Simulation summary

Neutral interstitial N (N_i) in chromium niobium molybdenum nitride Cr2NbMoN4 (space group P3m1) (periodic cell with 32 atoms) was studied in r²SCAN (remark: doubtful: the cells may be in different spin or electronic states, so their differences needn't come from the stated change), where its density of states within about 0.4 eV of the Fermi level equals 0.380 states/eV per atom and its net spin moment of the cell equals 8.571 μB.